Formula, Theory, Host-metal activation energy in the covered boundary [eV], Intragranular solute concentration [at%], Segregation energy E_seg [eV]
"Cu–B alloy (B content: 0.072%, crystallite size: 200 nm, grain boundary type: Σ5(100) twist)", VASP (PBEsol) with Borisov's relation, 1.56, 0.036, -1.80